First-principles data

* Au$_{2}$HfMg in P4/mmm, no. 123: DFT-r2SCAN magnetisation 0.094 T, spin polarisation at Fermi level 23 %
* As$_{5}$FeTi$_{10}$ in I422, no. 97: DFT-r2SCAN nearest neighbours (Fe–As) 2.52 Å, nearest neighbours (Ti–Ti) 2.52 Å, nearest neighbours (Ti–As) 2.58 Å, nearest neighbours (Ti–Fe) 2.60 Å
* Br$_{6}$GeHf in C2/m, no. 12: r²SCAN+rVV10 hole density of states mass 0.82 m_e, effective density of valence states at 300 K 1.9e+19 per cm³, distance to the next valence band 0.82 eV
* Cu$_{5}$Pd$_{4}$Sb in P$\bar{1}$, no. 2: DFT-r2SCAN states at Fermi level with spin-orbit coupling 0.29 per eV per atom